Simulation summary

- zinc-blende GaAs (space group F-43m), diffusion of interstitial Ag, path: the lowest for long-range travel, charge +1: HSE (remark: a rival form or path lies close; the same calculation in r2SCAN missed its lab check) migration volume (positive if pressure raises the barrier) 4.1 Å³, ∂Em/∂ε_biax in the (001) plane, tensile strain positive -21 meV/%, lowest (signed) strain coefficient of the migration energy among orientations, under uniaxial tension along [110] -24 meV/%, (∂Em/∂ε)_max over orientations, uniaxial stress along [110], tension positive 4 meV/%